Calculations on the band of the antisymmetric C-H stretch of CH3 bonded to O (4 modes per cell) at the reacting site after the step O-Hf(OMe)3* → O-HfH(OMe)2* + H2C=O (earlier: Hf(OMe)4 monomer binds at O-H and loses OMe as MeOH) on (101) surface of α-cristobalite SiO$_2$ with 4.9 Q³ silanols/nm² (1.6 nm² cell) with r²SCAN+rVV10 (remark: not checked against measurements; the product may have lower forms) yield an I$_{IR}$ per cell (E ⊥ surface) of 33 km/mol.